Calculated properties

- amorphous organosilicate dielectric (SiCOH) averaging 0.33 methyl groups per silicon atom (simulated as Si30C10O55H30), reaction Si-CH3 + NH3 → Si-NH2 + CH4 of one molecule with one Si-CH3 bond, at one 1.83 Å bond picked for a low product, with the attacked Si bonded to 3 O and 1 C, and the leaving C to 3 H and 1 Si at angles of 109°, 112° and 113° to the bond: rev-vdW-DF2 on r²SCAN+rVV10 geometries (remark: the same calculation in r2SCAN+rVV10 missed its lab check on reaction energies; the glass is a bond-switching model) final-state energy relative to the free reactant molecule and pristine glass (by-product in the gas phase, negative if exoergic) -0.80 eV
- monoclinic gallium(III) oxide (Ga2O3) (C2/m), β-gallia-type structure, axes b < c < a, β = 104°, in tension along [10-1], other stresses relaxed: r2SCAN (remark: not checked against measurements; in r2SCAN an instability sets in before the peak) nominal tensile strain at the stress maximum 10 %